| compound | symmetry | system | theory | remark | result |
|---|---|---|---|---|---|
| TiCo | Pm-3m | -2% isotropic strain within the (110) plane | BEEF-vdW | - | density of states within about 0.2 eV of the Fermi level 0.984 states/eV per atom; mean Fermi velocity 3.306 10⁵ m/s; spin polarisation near the Fermi level 37.87 %; largest spin moment on one atom 0.931 μB; energy relative to the unstrained cell 9.388 meV/atom; mean in-plane stress, positive in tension -5.402 GPa |
| Ba7Al3O2 | Cmmm | - | r²SCAN | - | density of states within about 0.4 eV of the Fermi level 0.601 states/eV per atom |
| HfTi3Si2C6 | P3m1 | - | vdW-DF-cx | - | theoretical smallest direct gap 0.825 eV |
| LiPrS2 | R-3m | - | TM | doubtful: the cells may be in different spin or electronic states, so their differences needn't come from the stated change | density of states within about 0.2 eV of the Fermi level 1.341 states/eV per atom; mean Fermi velocity 0.730 10⁵ m/s |
| CaK2Se2 | P-3m1 | -0.8% isotropic strain within the (10-10) plane | PET-OMat-S (machine-learned potential) | - | volume 32 Å³ per atom |
| MgTi2C | R3m | - | r2SCAN+rVV10 | - | theoretical band gap 0.0 eV |
| Al4Ru2CoCu | Amm2 | - | PET-OMat-S (machine-learned potential) | - | energy of formation -0.6 eV per atom |
| Hf7W6O30 | P3 | - | r2SCAN+rVV10 | - | theoretical band gap 0.0 eV |